tetragonal Ir3Zr5Sc2 (space group P4/mbm) / r2SCAN meta-GGA / ρ_calc 8.85 g/cm3 / E_hull (compound itself excluded from the hull) 59 meV/atom / atomization energy per atom 6.46 eV atom⁻¹ / N(E_F) 0.75 per eV per atom